First-principles data

## tetragonal CaMgAu2 (P4/mmm), neutral vacant magnesium site, 32-atom supercell
HSEsol results
DOS within ~0.4 eV of EF: 0.343 states/eV per atom

## BaZnAl3, (100)-oriented film, thickness ≈ 13 Å, Mg substituted for the outermost Zn
DFT (r2SCAN) results
DOS within ~0.2 eV of EF: 0.400 states/eV per atom

## tetragonal ordered Ca2Au3InAl3.5Ga0.5 (I-42m)
PET-OMat-S (machine-learned potential) results
compression modulus: 71 GPa

## trigonal Eu2H3Cl (P-3m1), iodine atom occupying a chlorine lattice site, substituted fraction x = 1/4
DFT (PBEsol) results
total spin moment per cell: 56 Bohr magnetons
maximum site-projected spin moment: 6.664 Bohr magnetons

## monoclinic ZrCu3 (C2/m), neutral vacant copper site (site 2 of 3), Zr-rich limit, 36-atom supercell
vdW-DF-C09 results
remark: doubtful: it includes the strain energy of another functional's geometry
formation energy E_f: 1.40 eV

## tetragonal TaPt6Al (P4/mmm), germanium atom occupying an aluminum lattice site, substituted fraction x = 1/4
DFT (r2SCAN) results
DOS within ~0.4 eV of EF: 0.344 states/eV per atom

## triclinic ordered In0.8Ga0.2 (P-1)
DFT (PBEsol) results
a-axis length: 5.881 angstrom
cell length b: 5.915 angstrom
cell parameter along the c axis: 8.047 angstrom
volumetric mass density: 7.281 g/cm³
mean nearest-neighbor separation: 3.046 angstrom
mean Ga–neighbor distance (12 nearest neighbors): 3.249 angstrom

## orthorhombic HfTiNbSi6 (Imm2), (110) face, slab thickness = 4.6 Å
DFT (r2SCAN) results
remark: doubtful
DOS within ~0.2 eV of EF: 0.437 states/eV per atom

## trigonal MnNi3Zn2 (P-3m1), (10-10) face, slab thickness = 3.5 Å
hybrid DFT (HSE06) results
WF: 3.97 eV

## GaAlAs2 (P3m1), neutral As vacancy (site 2 of 6), 36-atom cell
hybrid DFT (HSE06) results
remark: doubtful
calculated largest Eg near the Fermi energy: 0.617 eV
total spin moment per cell: 1 Bohr magnetons
maximum site-projected spin moment: 0.127 Bohr magnetons

## monoclinic USb2O6 (C2/m), two-dimensional crystal, 1-layer
HSE06+D3(BJ) results
VBM depth below vacuum: 6.99 eV

## monoclinic NbW3Mo6 (P2_1/m)
SevenNet-l3i5 (machine-learned potential) results
Hill shear modulus: 52.29 GPa
Young's modulus (Voigt–Reuss–Hill average): 147.0 GPa
Poisson's ratio from the Hill-averaged bulk and shear moduli: 0.406
speed of sound (longitudinal, polycrystalline): 5.129 km s⁻¹
vt (polycrystal): 2.043 km s⁻¹
θD from elastic constants: 272.5 K